crystal & space group & case & theory & remark & result \\
\hline
Sc2ZrCoCu2Al3 & Amm2 & (010) surface, 17.0 Å film & r²SCAN & - & DOS near E$_{F}$ (about ±0.2 eV) 0.802 states/eV per atom \\
CaMnF6 & Fm-3m & (001) surface, 12.1 Å film & HSE06 & - & γ$_{surf}$ 0.30 J m-2 \\
BiSc$_{6}$Se$_{3}$ & #11 & - & r²SCAN & - & mean atomic volume 22.7 Å³ per atom \\
Pt$_{3}$Rh & #221 & - & HSE06 & - & DOS near E$_{F}$ (about ±0.4 eV) 1.200 states/eV per atom \\
MgAu4CuAl2 & R-3m & (10-10) surface, 5.1 Å film & vdW-DF-cx & doubtful: the cells may differ in a second way, such as a distortion that only some of them made, so their differences needn't come from the stated change & work function 4.34 eV \\
Ni$_{3}$K$_{2}$S$_{4}$(010) & #70 & 5.0-Å-thick slab & HSE06 & - & electron affinity (EA) 2.92 eV \\
cubic CaZrF6 & Fm-3m & - & r²SCAN & - & mean atomic volume 19.4 Å³ per atom \\
PtRh(110) & #129 & 7.7-Å-thick slab & r²SCAN & - & work function 5.37 eV \\
TiTaMo2 & Cmcm & (001) surface, 4.5 Å film & WC & doubtful: it includes the strain energy of another functional's geometry & γ$_{surf}$ 2.80 J m-2 \\
Sc$_{4}$BBrCl$_{4}$(010) & #12 & 5.3-Å-thick slab & vdW-DF3-opt2 & doubtful: it includes the strain energy of another functional's geometry & γ$_{surf}$ 1.10 J m-2 \\
CuRu$_{2}$NbTa$_{2}$(110) & #99 & 8.5-Å-thick slab & BEEF-vdW & - & work function 4.53 eV \\
V12GaCoRh2 & Fm-3 & - & BLYP & doubtful: it includes the strain energy of another functional's geometry & formation energy referenced to the Pm$\bar{3}$ phases of V$_{6}$GaRh and V$_{6}$CoRh 5.098 meV per atom \\
GaSr$_{2}$SbP(010) & #11 & 6.6-Å-thick slab & r²SCAN & - & γ$_{surf}$ 0.61 J m-2 \\
CoIrSr$_{2}$Si$_{2}$ & #115 & - & r2SCAN+rVV10 & - & DOS near E$_{F}$ (about ±0.4 eV) 0.492 states/eV per atom \\
YLaGeSe & #160 & Si$_{\mathrm{Ge}}$ center, 1 in every 7 substituted & r2SCAN+SOC & doubtful: the average over energy may be far from the value at the Fermi level itself, and can even change the other way & DOS near E$_{F}$ (about ±0.4 eV) 0.263 states/eV per atom \\
Zn$_{4}$Ba$_{3}$Ge$_{2}$ & #12 & - & PBEsol & - & mean atomic volume 26.7 Å³ per atom \\